First-principles data

We ran DFT (r2SCAN) on the (101̄1) Mo₂Al surface [P3̄m1, No. 164] (6.6 Å thick) and found that its mean distance to the nearest neighbour is 2.551 Å, its distance between the film's outermost nuclei is 5.450 Å and its shortest distance between two atoms is 2.409 Å.
We ran hybrid DFT (HSE06) on the (1 0 0) ordered Cs₀.₆Rb₀.₄I surface [C2/m, No. 12] (22.9 Å thick) and found that its mean distance to the nearest neighbour is 3.702 Å, its distance between the film's outermost nuclei is 21.58 Å and its shortest distance between two atoms is 3.492 Å.
When the (1 1 0) V₃Se₄ surface [C2/m, No. 12] (16.0 Å thick) is calculated with DFT-PBEsol (remark: not the ground state), the mean distance to the nearest neighbour is 2.414 Å, the distance between the film's outermost nuclei is 15.40 Å and the shortest distance between two atoms is 2.326 Å.
When the (1 1 0) Sc₂Pd₂Ge surface [C2/c, No. 15] (9.5 Å thick) is calculated with DFT (r2SCAN), the mean distance to the nearest neighbour is 2.645 Å, the distance between the film's outermost nuclei is 8.674 Å and the shortest distance between two atoms is 2.546 Å.
When the (100) surface of Cs2AuMnBr6 [I4/mmm] (11.6 Å film) is calculated with hybrid DFT (HSE06), the mean distance to the nearest neighbour is 2.709 Å, the distance between the film's outermost nuclei is 11.49 Å and the shortest distance between two atoms is 2.410 Å.
When a two-dimensional crystal of ZrSSe [Pmn2₁, No. 31] (5L) is calculated with HSE06+D3, the mean distance to the nearest neighbour is 2.591 Å.
When a (110) film of Nb4W3Mo4 (about 9 Å thick (on the ordered crystal's own axes), with Cr for the outermost W) is calculated with DFT-PBEsol, the mean distance to the nearest neighbour is 2.615 Å, the height between the outermost atoms is 8.024 Å and the distance from a replaced site to the nearest atom of the rest of the film is 2.485 Å.
When the (112̄0) Ca₂LaZn₂Ga₂ surface [R3̄m, No. 166] (4.4 Å thick) is calculated with DFT (r2SCAN), the mean distance to the nearest neighbour is 2.734 Å, the distance between the film's outermost nuclei is 2.154 Å and the shortest distance between two atoms is 2.480 Å.